Q: What does hybrid DFT (HSE06) give for a neutral N vacancy in Ni6In2N in Fm-3m (36-atom cell, from the pure elements) (remark: doubtful: it includes the strain energy of another functional's geometry)?
A: The defect formation energy is 0.91 eV.

Q: What does DFT (r2SCAN) give for the neutral O vacancy (V_O) (next to 2 Ga and 1 Sb) in orthorhombic MnGa2SbO8 in No. 65 (24-site supercell, all Δμ = 0 relative to the elemental phases) (remark: doubtful)?
A: The defect formation energy is 0.57 eV.

Q: What does PET-MAD-S 1.6 (machine-learned potential) give for the neutral Si vacancy (V_Si) (4-fold site) in monoclinic Zr3Ni2Si4 in No. 12 (27-site supercell, all Δμ = 0 relative to the elemental phases)?
A: The defect formation energy is 2.86 eV.

Q: What does PET-OMat-S (machine-learned potential) give for the neutral Sn vacancy (V_Sn) (site 1 of 2) in rhombohedral Au4CuInSn6 in No. 146 (24-site supercell, all Δμ = 0 relative to the elemental phases)?
A: The defect formation energy is 0.17 eV.

Q: What does r²SCAN+rVV10 give for a neutral native Ti interstitial (Ti_i) in orthorhombic CaMg2Ti2O7 in No. 44 (24-site supercell, all Δμ = 0 relative to the elemental phases)?
A: The defect formation energy is 1.02 eV.

Q: What does SOGGA11 give for the neutral S vacancy (V_S) (site 3 of 4) in trigonal GeSb4S7 in No. 164 (36-site supercell, all Δμ = 0 relative to the elemental phases) (remark: doubtful: it includes the strain energy of another functional's geometry)?
A: The defect formation energy is 0.67 eV.

Task: estimate the DFT-PBEsol result for a neutral Sn-on-Ca antisite in Ca6Sn2O in P-3m1 (27-atom cell, from the pure elements).
Answer: defect formation energy 0.36 eV

Task: estimate the DFT-PBEsol result for the neutral Ni vacancy (V_Ni) in tetragonal Mo2CoNi in No. 139 (32-site supercell, all Δμ = 0 relative to the elemental phases).
Answer: defect formation energy 2.45 eV

Task: estimate the DFT (LDA) result for the neutral In vacancy (V_In) (site 2 of 4) in monoclinic In2GaP2As in No. 6 (24-site supercell, all Δμ = 0 relative to the elemental phases) (remark: doubtful: it includes the strain energy of another functional's geometry).
Answer: defect formation energy 3.98 eV

Q: What does DFT-PBEsol give for the neutral Cu vacancy (V_Cu) in orthorhombic NiCuSn2 in No. 51 (32-site supercell, all Δμ = 0 relative to the elemental phases)?
A: The defect formation energy is 0.80 eV.

Q: What does hybrid DFT (HSE06) give for a neutral In-on-Al antisite (In_Al) (next to 4 As) in monoclinic In4Al4P3As5 in No. 8 (32-site supercell, all Δμ = 0 relative to the elemental phases)?
A: The defect formation energy is 0.74 eV.

Q: What does N12 give for the neutral As vacancy (V_As) (next to 3 Al and 1 Ga) in monoclinic GaAl5As6 in No. 3 (24-site supercell, all Δμ = 0 relative to the elemental phases) (remark: doubtful: it includes the strain energy of another functional's geometry)?
A: The defect formation energy is 3.96 eV.